{"compound": "orthorhombic Hf2 N1 Zn1", "space_group": "#63", "method": "r²SCAN", "average volume per atom [Å3/atom]": 15.0}
{"compound": "cubic Ba2 Co1 O6 W1", "space_group": "#225", "method": "r²SCAN", "formation enthalpy [eV atom⁻¹]": -2.62}
{"compound": "SrMgAu5", "space_group": "I-4m2", "method": "r²SCAN", "modulus of elasticity in shear [GPa]": 23, "elastic modulus [GPa]": 64}
{"compound": "Sc2TaN3", "space_group": "Pnma", "method": "r²SCAN", "modulus of elasticity in shear [GPa]": 187, "elastic modulus [GPa]": 454}
{"compound": "orthorhombic Cr1 O8 V1 W2", "space_group": "#65", "method": "r²SCAN+U", "formation enthalpy [eV atom⁻¹]": -2.30}
{"compound": "tetragonal Ag1 In1 Te4 Zn2", "space_group": "#121", "method": "the study of doping limits (r²SCAN+rVV10, against HSE06's band edges)", "EC − EF at the n-type doping limit [eV]": 0.559, "p-type pinning energy relative to the VBM [eV]": 0.25}
{"compound": "cubic Al2 Ir1 Os1", "space_group": "#225", "method": "r²SCAN", "mass per unit volume [g cm⁻³]": 13.52, "decomposition energy (negative if stable) [meV/atom]": 3, "cohesive energy per atom [eV atom⁻¹]": 6.39, "DOS at the Fermi level [per eV per atom]": 0.40}
{"compound": "rhombohedral B2 Ba1 O6 Pb1", "space_group": "#148", "method": "HSE06 with spin-orbit coupling where it matters, over all directions", "electron band mass [m_e]": 0.89}